First-principles data

B3LYP-D4/C-PCM predicts that the second intermediate in the aqueous cleavage of the Ge-O bond of GeCl3-OGeH3 (a cluster model of GeO2) by F⁻ (3 further explicit waters, etchant at 1 mol/L, associative path; at this point: adduct) has a Ge-O distance (bond to the leaving group) of 1.834 Å, a Ge-F distance (new bond) of 1.844 Å and an angle between the new bond and the bond to the leaving group of 91 degrees.

ωB97M-V/SMD//B3LYP-D4 with no outer waters gives the aqueous ligand substitution [TaO(OH)4(H2O)]⁻ + H2O2 → [Ta(O2)(OH)4(H2O)]⁻ + H2O (ligand, in any protonation state: peroxide) (remark: not checked against measurements, and ωB97M-V/SMD's mean absolute error on binding constants is 8.1 log units) a log10 of the equilibrium constant at 25 °C of 5.7 and a standard Gibbs energy of reaction at 25 °C of -32.7 kJ/mol.

rev-vdW-DF2 on r2SCAN+rVV10 geometries predicts that one Ti atom on free-standing monolayer 1H-MoSe2 with O in place of one Se of the upper face (remark: the same calculation in r2SCAN+rVV10 missed its lab check) has a binding energy (at its deepest site, against the free atom, positive if bound) of 3.65 eV, an energy relative to the free atom (at the transition state for passing through) of -2.06 eV, an energy relative to an adatom on the pristine sheet (at its deepest site) of -1.48 eV and an energy relative to an adatom on the pristine sheet (at the transition state for passing through) of 0.11 eV.

HSE gives an O–O defect pair (O_i–O_i) in alpha-quartz SiO2 (energetically preferred configuration in each charge state) (remark: the supercell may bias an open shell's anisotropy; depends on the cell's size; not checked against measurements) a change in formation energy at a hydrostatic volume change of -1.5% (charge 0) of 129 meV, a change in formation energy at a hydrostatic volume change of +1.5% (charge 0) of -118 meV, a change in formation energy at -2% biaxial strain in the (001) plane (charge 0) of 360 meV, a change in formation energy at -1% strain under uniaxial stress along [100] in the most favourable orientation (charge 0) of 49 meV and a change in formation energy at +1% strain under uniaxial stress along [100] in the most favourable orientation (charge 0) of -98 meV.